Relaxed structures from a DFT study of octafluorocyclobutane adsorbed on GaN(0001), with OH on three in four of the top Ga atoms and H2O on the rest

They can include metastable forms and reference structures, such as a clean host or a free molecule. Learned potentials proposed many of the starting structures, and made any amorphous part.

A slab (C4F8Ga48H24N48O12), relaxed in r2SCAN+rVV10 with the first 57 atoms held:
144
Lattice="11.0056 0 0 -5.5028 9.5311 0 0 0 33" pbc="T T F"
H 1.828 0.011 5
H -0.904 1.588 5.001
H 1.827 3.166 5.001
H 7.331 3.188 5
H 4.599 4.765 5.001
H 7.33 6.343 5
H 1.828 6.365 5.001
H -0.904 7.942 5.001
H 1.827 9.52 5.001
N 7.339 0.003 6.021
N 4.586 1.588 5.954
N 10.085 1.588 6.021
N 1.836 3.18 6.021
N 7.339 3.174 6.02
N -0.917 4.766 5.954
N 4.582 4.765 6.021
N -3.667 6.357 6.02
N 1.836 6.351 6.021
N -0.921 7.942 6.021
N 4.586 7.942 5.954
N -3.667 9.528 6.02
Ga 3.708 0.068 6.604
Ga 0.917 1.588 6.64
Ga 6.341 1.589 6.604
Ga 3.708 3.109 6.604
Ga -1.795 3.245 6.604
Ga 0.839 4.766 6.604
Ga 6.42 4.765 6.64
Ga -1.795 6.286 6.604
Ga 3.708 6.422 6.604
Ga 0.917 7.942 6.64
Ga 6.342 7.943 6.604
Ga 3.708 9.463 6.603
N 3.668 0 8.56
N 9.171 0 8.56
N 0.917 1.589 8.56
N 6.42 1.589 8.56
N -1.834 3.177 8.56
N 3.668 3.177 8.56
N 0.917 4.766 8.56
N 6.42 4.766 8.56
N -1.834 6.354 8.56
N 3.668 6.354 8.56
N -4.586 7.943 8.56
N 0.917 7.943 8.56
Ga 1.834 0 9.198
Ga 7.337 0 9.198
Ga -0.917 1.589 9.198
Ga 4.586 1.589 9.198
Ga 1.834 3.177 9.198
Ga 7.337 3.177 9.198
Ga -0.917 4.766 9.198
Ga 4.586 4.766 9.198
Ga -3.668 6.354 9.198
Ga 1.834 6.354 9.198
Ga -0.917 7.943 9.198
Ga 4.586 7.943 9.198
N -0.913 1.602 11.132
N 1.836 3.173 11.142
N 7.336 3.164 11.145
N -0.917 4.774 11.142
N 4.585 4.77 11.142
N 7.339 6.341 11.133
N 1.828 6.357 11.142
N -0.913 7.941 11.145
N 4.585 7.955 11.136
N -3.666 9.525 11.131
N 4.59 1.591 11.153
N 1.823 9.528 11.151
Ga 9.168 0.021 11.772
Ga 0.918 1.576 11.777
Ga 6.418 1.583 11.825
Ga -1.831 3.19 11.793
Ga 3.671 3.177 11.785
Ga 0.914 4.764 11.786
Ga 6.426 4.753 11.782
Ga -1.838 6.357 11.804
Ga 3.664 6.369 11.765
Ga -4.579 7.931 11.768
Ga 0.913 7.938 11.818
Ga -1.835 9.528 11.791
N 9.178 0.04 13.706
N 0.93 1.567 13.708
N -1.829 3.202 13.729
N 6.417 4.736 13.715
N 0.923 4.754 13.731
N -1.854 6.358 13.748
N 3.675 6.389 13.71
N 6.425 7.919 13.701
N -1.842 9.529 13.723
N 6.414 1.571 13.801
N 3.67 3.196 13.751
N 0.915 7.922 13.771
Ga 1.824 3.162 14.304
Ga 4.594 4.791 14.282
Ga 4.598 7.982 14.265
Ga -0.9 1.622 14.366
Ga 4.56 1.579 14.397
Ga 7.355 3.167 14.395
Ga -0.913 4.78 14.401
Ga 1.847 6.336 14.388
Ga 7.317 6.339 14.387
Ga -0.937 7.945 14.402
Ga -3.668 9.509 14.368
Ga 1.857 9.506 14.406
O 4.229 1.66 16.212
O -0.619 1.789 16.172
O 1.884 2.863 16.223
O 7.618 3.341 16.214
O -0.651 5.068 16.193
O 4.55 5.057 16.201
O 2.176 6.096 16.189
O 6.987 6.182 16.204
O -1.027 8.18 16.219
O 4.675 8.232 16.186
O -3.953 9.368 16.187
O 2.247 9.378 16.203
H 2.71 2.304 16.41
H 3.661 5.514 16.404
H 5.341 5.634 16.417
H 5.536 8.736 16.387
H 3.857 8.755 16.431
H 1.05 2.37 16.463
H 7.338 5.306 16.454
H 4.295 0.768 16.59
H 9.588 2.124 16.602
H 1.428 5.636 16.6
H -3.283 8.786 16.574
H 6.942 2.9 16.741
H -1.274 4.581 16.742
H -0.96 7.317 16.653
H 1.57 8.89 16.687
F -2.177 6.186 18.529
F 5.458 6.712 18.69
F 6.549 4.815 18.85
F -3.24 8.087 18.796
C -3.137 6.819 19.206
C 6.477 6.086 19.272
C 6.507 6.195 20.84
C -3.015 6.703 20.77
F -2.137 5.761 21.139
F 5.669 7.134 21.297
F -2.766 7.842 21.412
F 6.321 5.052 21.499

A slab (C4F8Ga48H24N48O12), relaxed in r2SCAN+rVV10 with the first 57 atoms held:
144
Lattice="11.0056 0 0 -5.5028 9.5311 0 0 0 33" pbc="T T F"
H 1.828 0.011 5
H -0.904 1.588 5.001
H 1.827 3.166 5.001
H 7.331 3.188 5
H 4.599 4.765 5.001
H 7.33 6.343 5
H 1.828 6.365 5.001
H -0.904 7.942 5.001
H 1.827 9.52 5.001
N 7.339 0.003 6.021
N 4.586 1.588 5.954
N 10.085 1.588 6.021
N 1.836 3.18 6.021
N 7.339 3.174 6.02
N -0.917 4.766 5.954
N 4.582 4.765 6.021
N -3.667 6.357 6.02
N 1.836 6.351 6.021
N -0.921 7.942 6.021
N 4.586 7.942 5.954
N -3.667 9.528 6.02
Ga 3.708 0.068 6.604
Ga 0.917 1.588 6.64
Ga 6.341 1.589 6.604
Ga 3.708 3.109 6.604
Ga -1.795 3.245 6.604
Ga 0.839 4.766 6.604
Ga 6.42 4.765 6.64
Ga -1.795 6.286 6.604
Ga 3.708 6.422 6.604
Ga 0.917 7.942 6.64
Ga 6.342 7.943 6.604
Ga 3.708 9.463 6.603
N 3.668 0 8.56
N 9.171 0 8.56
N 0.917 1.589 8.56
N 6.42 1.589 8.56
N -1.834 3.177 8.56
N 3.668 3.177 8.56
N 0.917 4.766 8.56
N 6.42 4.766 8.56
N -1.834 6.354 8.56
N 3.668 6.354 8.56
N -4.586 7.943 8.56
N 0.917 7.943 8.56
Ga 1.834 0 9.198
Ga 7.337 0 9.198
Ga -0.917 1.589 9.198
Ga 4.586 1.589 9.198
Ga 1.834 3.177 9.198
Ga 7.337 3.177 9.198
Ga -0.917 4.766 9.198
Ga 4.586 4.766 9.198
Ga -3.668 6.354 9.198
Ga 1.834 6.354 9.198
Ga -0.917 7.943 9.198
Ga 4.586 7.943 9.198
N -0.913 1.601 11.132
N 1.836 3.173 11.143
N 7.336 3.164 11.144
N -0.916 4.775 11.14
N 4.585 4.769 11.143
N 7.338 6.341 11.133
N 1.828 6.357 11.142
N -0.912 7.942 11.145
N 4.584 7.955 11.136
N -3.667 9.525 11.13
N 4.589 1.592 11.154
N 1.823 9.528 11.151
Ga 9.167 0.021 11.773
Ga 0.919 1.575 11.777
Ga 6.418 1.583 11.826
Ga -1.831 3.19 11.79
Ga 3.671 3.178 11.787
Ga 0.913 4.765 11.787
Ga 6.427 4.753 11.782
Ga -1.838 6.357 11.801
Ga 3.664 6.369 11.765
Ga -4.58 7.932 11.767
Ga 0.914 7.939 11.819
Ga -1.835 9.528 11.79
N 9.177 0.04 13.708
N 0.93 1.566 13.708
N -1.827 3.202 13.723
N 6.42 4.735 13.715
N 0.921 4.754 13.734
N -1.854 6.358 13.743
N 3.675 6.388 13.71
N 6.423 7.919 13.699
N -1.844 9.529 13.722
N 6.413 1.573 13.801
N 3.669 3.198 13.758
N 0.917 7.923 13.772
Ga 1.822 3.162 14.303
Ga 4.598 4.793 14.284
Ga 4.597 7.981 14.267
Ga -0.901 1.623 14.361
Ga 4.56 1.579 14.398
Ga 7.359 3.168 14.398
Ga -0.917 4.781 14.401
Ga 1.848 6.335 14.392
Ga 7.319 6.338 14.381
Ga -0.938 7.944 14.395
Ga -3.67 9.507 14.371
Ga 1.855 9.508 14.409
O 4.226 1.611 16.215
O -0.625 1.801 16.17
O 1.85 2.855 16.225
O 7.652 3.325 16.209
O -0.706 5.081 16.199
O 4.602 5.07 16.198
O 2.188 6.089 16.188
O 6.972 6.234 16.199
O -1.032 8.17 16.211
O 4.667 8.233 16.189
O -3.962 9.369 16.191
O 2.245 9.392 16.207
H 2.654 2.28 16.422
H 3.725 5.523 16.422
H 5.411 5.646 16.394
H 5.528 8.742 16.385
H 3.848 8.756 16.431
H 4.258 0.693 16.536
H 1 2.374 16.451
H 7.403 5.427 16.525
H 9.569 2.115 16.594
H 1.442 5.639 16.611
H -0.973 7.308 16.646
H -3.321 8.749 16.571
H 6.989 2.876 16.746
H -1.257 4.49 16.724
H 1.554 8.936 16.702
F 5.4 0.372 18.585
F 3.829 3.401 18.589
F 6.3 2.369 18.724
F 2.942 1.417 18.886
C 5.343 1.555 19.196
C 3.931 2.248 19.241
C 5.349 1.485 20.767
C 4.062 2.384 20.803
F 5.119 0.246 21.218
F 4.331 3.64 21.18
F 6.426 1.998 21.359
F 3.043 1.899 21.51

A slab (C4F8Ga48H24N48O12), relaxed in r2SCAN+rVV10 with the first 57 atoms held:
144
Lattice="11.0056 0 0 -5.5028 9.5311 0 0 0 33" pbc="T T F"
H 1.828 0.011 5
H -0.904 1.588 5.001
H 1.827 3.166 5.001
H 7.331 3.188 5
H 4.599 4.765 5.001
H 7.33 6.343 5
H 1.828 6.365 5.001
H -0.904 7.942 5.001
H 1.827 9.52 5.001
N 7.339 0.003 6.021
N 4.586 1.588 5.954
N 10.085 1.588 6.021
N 1.836 3.18 6.021
N 7.339 3.174 6.02
N -0.917 4.766 5.954
N 4.582 4.765 6.021
N -3.667 6.357 6.02
N 1.836 6.351 6.021
N -0.921 7.942 6.021
N 4.586 7.942 5.954
N -3.667 9.528 6.02
Ga 3.708 0.068 6.604
Ga 0.917 1.588 6.64
Ga 6.341 1.589 6.604
Ga 3.708 3.109 6.604
Ga -1.795 3.245 6.604
Ga 0.839 4.766 6.604
Ga 6.42 4.765 6.64
Ga -1.795 6.286 6.604
Ga 3.708 6.422 6.604
Ga 0.917 7.942 6.64
Ga 6.342 7.943 6.604
Ga 3.708 9.463 6.603
N 3.668 0 8.56
N 9.171 0 8.56
N 0.917 1.589 8.56
N 6.42 1.589 8.56
N -1.834 3.177 8.56
N 3.668 3.177 8.56
N 0.917 4.766 8.56
N 6.42 4.766 8.56
N -1.834 6.354 8.56
N 3.668 6.354 8.56
N -4.586 7.943 8.56
N 0.917 7.943 8.56
Ga 1.834 0 9.198
Ga 7.337 0 9.198
Ga -0.917 1.589 9.198
Ga 4.586 1.589 9.198
Ga 1.834 3.177 9.198
Ga 7.337 3.177 9.198
Ga -0.917 4.766 9.198
Ga 4.586 4.766 9.198
Ga -3.668 6.354 9.198
Ga 1.834 6.354 9.198
Ga -0.917 7.943 9.198
Ga 4.586 7.943 9.198
N -0.913 1.602 11.133
N 1.836 3.172 11.142
N 7.337 3.164 11.145
N -0.917 4.775 11.142
N 4.586 4.769 11.141
N 7.34 6.34 11.133
N 1.829 6.356 11.141
N -0.912 7.941 11.145
N 4.586 7.955 11.136
N -3.667 9.525 11.131
N 1.825 9.527 11.15
N 4.59 1.591 11.152
Ga 9.169 0.021 11.772
Ga 0.919 1.576 11.778
Ga 6.419 1.582 11.824
Ga -1.83 3.19 11.794
Ga 3.671 3.178 11.784
Ga 0.914 4.764 11.787
Ga 6.427 4.754 11.782
Ga -1.837 6.357 11.805
Ga 3.665 6.368 11.765
Ga -4.578 7.93 11.768
Ga 0.915 7.938 11.816
Ga -1.834 9.528 11.789
N 9.18 0.039 13.706
N 0.93 1.566 13.709
N -1.828 3.202 13.73
N 3.671 3.197 13.75
N 6.418 4.736 13.715
N 0.922 4.753 13.733
N -1.853 6.359 13.749
N 3.676 6.388 13.71
N 6.426 7.918 13.702
N -1.842 9.53 13.72
N 6.414 1.568 13.798
N 0.918 7.921 13.768
Ga 1.825 3.161 14.304
Ga 4.596 4.791 14.283
Ga 4.6 7.981 14.266
Ga -0.899 1.622 14.366
Ga 4.561 1.578 14.394
Ga 7.354 3.164 14.392
Ga -0.914 4.781 14.406
Ga 1.848 6.335 14.386
Ga 7.319 6.338 14.39
Ga -0.934 7.947 14.397
Ga -3.667 9.508 14.368
Ga 1.859 9.504 14.405
O 4.232 1.659 16.211
O -0.622 1.79 16.173
O 1.896 2.859 16.222
O 7.602 3.324 16.212
O -0.666 5.079 16.199
O 4.545 5.054 16.202
O 2.176 6.094 16.189
O 6.994 6.183 16.208
O -1.004 8.199 16.211
O 4.676 8.223 16.188
O -3.95 9.367 16.188
O 2.251 9.371 16.201
H 2.729 2.303 16.404
H 3.653 5.509 16.403
H 5.332 5.63 16.43
H 3.856 8.745 16.431
H 5.535 8.731 16.388
H 1.069 2.362 16.469
H 7.33 5.301 16.457
H 4.295 0.765 16.583
H 9.579 2.11 16.602
H 1.426 5.636 16.6
H -3.286 8.777 16.574
H 6.927 2.871 16.73
H -1.273 4.569 16.746
H -0.948 7.342 16.657
H 1.568 8.891 16.685
F -2.792 5.027 18.63
F -4.575 7.937 18.685
F -2.043 7.083 18.797
F 5.688 5.886 18.931
C -2.933 6.197 19.259
C 6.612 6.778 19.311
C -2.925 6.098 20.828
C 6.726 6.891 20.876
F 7.947 4.836 21.255
F -4.114 8.155 21.282
F -1.894 6.683 21.434
F 5.745 6.31 21.567

A slab (C4F8Ga48H24N48O12), relaxed in r2SCAN+rVV10 with the first 57 atoms held:
144
Lattice="11.0056 0 0 -5.5028 9.5311 0 0 0 33" pbc="T T F"
H 1.828 0.011 5
H -0.904 1.588 5.001
H 1.827 3.166 5.001
H 7.331 3.188 5
H 4.599 4.765 5.001
H 7.33 6.343 5
H 1.828 6.365 5.001
H -0.904 7.942 5.001
H 1.827 9.52 5.001
N 7.339 0.003 6.021
N 4.586 1.588 5.954
N 10.085 1.588 6.021
N 1.836 3.18 6.021
N 7.339 3.174 6.02
N -0.917 4.766 5.954
N 4.582 4.765 6.021
N -3.667 6.357 6.02
N 1.836 6.351 6.021
N -0.921 7.942 6.021
N 4.586 7.942 5.954
N -3.667 9.528 6.02
Ga 3.708 0.068 6.604
Ga 0.917 1.588 6.64
Ga 6.341 1.589 6.604
Ga 3.708 3.109 6.604
Ga -1.795 3.245 6.604
Ga 0.839 4.766 6.604
Ga 6.42 4.765 6.64
Ga -1.795 6.286 6.604
Ga 3.708 6.422 6.604
Ga 0.917 7.942 6.64
Ga 6.342 7.943 6.604
Ga 3.708 9.463 6.603
N 3.668 0 8.56
N 9.171 0 8.56
N 0.917 1.589 8.56
N 6.42 1.589 8.56
N -1.834 3.177 8.56
N 3.668 3.177 8.56
N 0.917 4.766 8.56
N 6.42 4.766 8.56
N -1.834 6.354 8.56
N 3.668 6.354 8.56
N -4.586 7.943 8.56
N 0.917 7.943 8.56
Ga 1.834 0 9.198
Ga 7.337 0 9.198
Ga -0.917 1.589 9.198
Ga 4.586 1.589 9.198
Ga 1.834 3.177 9.198
Ga 7.337 3.177 9.198
Ga -0.917 4.766 9.198
Ga 4.586 4.766 9.198
Ga -3.668 6.354 9.198
Ga 1.834 6.354 9.198
Ga -0.917 7.943 9.198
Ga 4.586 7.943 9.198
N -0.913 1.6 11.131
N 1.836 3.173 11.143
N 7.336 3.163 11.144
N -0.917 4.775 11.14
N 4.585 4.769 11.143
N 7.338 6.34 11.133
N 1.828 6.357 11.142
N -0.912 7.941 11.146
N 4.584 7.954 11.136
N -3.666 9.524 11.13
N 4.589 1.591 11.154
N 1.823 9.528 11.151
Ga 9.166 0.02 11.772
Ga 0.918 1.574 11.776
Ga 6.418 1.583 11.826
Ga -1.83 3.19 11.789
Ga 3.67 3.177 11.786
Ga 0.913 4.765 11.786
Ga 6.427 4.752 11.782
Ga -1.838 6.358 11.803
Ga 3.664 6.368 11.766
Ga 0.914 7.938 11.819
Ga 6.426 7.931 11.768
Ga -1.835 9.528 11.791
N 9.176 0.038 13.708
N 0.93 1.564 13.706
N -1.826 3.201 13.721
N 6.419 4.734 13.716
N 0.92 4.755 13.732
N -1.855 6.359 13.746
N 3.675 6.387 13.712
N 6.422 7.918 13.7
N -1.844 9.529 13.724
N 6.412 1.573 13.803
N 3.668 3.197 13.754
N 0.917 7.921 13.774
Ga 1.82 3.162 14.299
Ga 4.596 4.79 14.285
Ga 4.597 7.98 14.268
Ga -0.9 1.621 14.359
Ga 4.558 1.58 14.399
Ga 7.361 3.167 14.395
Ga -0.917 4.78 14.401
Ga 1.848 6.333 14.393
Ga 7.317 6.337 14.384
Ga -0.937 7.945 14.4
Ga -3.67 9.506 14.37
Ga 1.855 9.507 14.409
O 4.212 1.63 16.215
O -0.626 1.797 16.169
O 1.847 2.855 16.216
O 7.665 3.322 16.206
O -0.702 5.073 16.2
O 4.592 5.057 16.203
O 2.187 6.082 16.19
O 6.969 6.224 16.201
O -1.025 8.181 16.216
O 4.667 8.232 16.189
O -3.964 9.366 16.191
O 2.243 9.389 16.207
H 2.654 2.281 16.407
H 0.999 2.374 16.446
H 3.712 5.509 16.423
H 5.399 5.633 16.402
H 5.528 8.742 16.385
H 3.847 8.755 16.432
H 7.393 5.409 16.519
H 4.255 0.72 16.555
H 9.57 2.124 16.587
H 1.441 5.628 16.61
H -3.322 8.747 16.57
H 6.999 2.879 16.743
H -1.273 4.498 16.722
H -0.961 7.321 16.656
H 1.552 8.934 16.703
F 5.859 2.866 18.523
F 2.787 1.396 18.72
F 5.396 0.742 18.839
F 3.289 3.527 18.858
C 5.128 1.995 19.223
C 3.586 2.297 19.291
C 5.219 2.178 20.783
C 3.652 2.216 20.86
F 5.772 3.351 21.119
F 3.142 1.07 21.328
F 5.808 1.184 21.446
F 3.131 3.253 21.514
